Ti-Al compound TiAl4 (C2/m), (100) facet, 3.6 Å thick / DFT-LDA / WF: 4.6 eV
WSSe (Cm) / PBE+D3(BJ) / E_form: -0.7 eV atom⁻¹
indium aluminum nitride InAlN2 (P3m1), V_Al^× center (site 1 of 3), cell size N_atoms = 36 / MS2 (remark: doubtful: the moment doesn't fit the electron count, so bands are partly filled on this k-mesh) / total magnetization of the cell: 2.699 μ_B / maximum site-projected spin moment: 0.232 μ_B
magnesium calcium tin sulfide Mg2CaSn2S5 (I4/mmm), (100) facet, 8.0 Å thick / PW91 / calculated band gap E_g: 1.4 eV
GeAsSe, neutral As vacancy in a sheet, 24-atom cell, from the pure elements / DFT (PBEsol) / energy of formation: 1.6 eV
indium gallium aluminum arsenide In2GaAl2As5 (Cm), (010) facet, 4.1 Å thick / HSE06@PBE / E_vac − E_VBM: 5.7 eV
PbSnO2 (P4/nmm), neutral O vacancy (next to 4 Sn), under +1.6% of biaxial strain in the (001) plane, 32-atom cell / rev-vdW-DF2 / mean radial displacement of the defect's first coordination shell (positive outward): -0.028 Å / largest displacement of a host atom: 0.048 Å
4H-tin disulfide, sheet, 2 ML / PBE+D3 / E_vac − E_VBM: 7.0 eV [observed: SnS2 (P-3m1): ionisation energy = 6.44 eV (single crystal, 300 K, slight surface contamination, possible band bending, XPS)]
tr6-calcium disilicide / r2SCAN meta-GGA / N(E) within ~0.4 eV of E_F: 0.147 states/eV per atom
alpha-PbF2 (Pnma), In substituting for Pb, 12.5% In / DFT (PBEsol) / a-axis length: 6.413 Å / cell length b: 3.823 Å / c: 7.622 Å / average distance from the dopant site to its 7 nearest neighbors: 2.418 Å / ΔV_atom/V_atom: -0.984 %
CdMgSSe (P3m1) / rSCAN / calculated largest energy gap near the Fermi level: 2.110 eV / calculated gap between the highest occupied and lowest unoccupied levels: 2.110 eV
yttrium orthoaluminate(11-20) surface (R-3c), 10.5 Å thick / HSE06@PBE / calculated lowest direct band-gap energy E_dir: 5.795 eV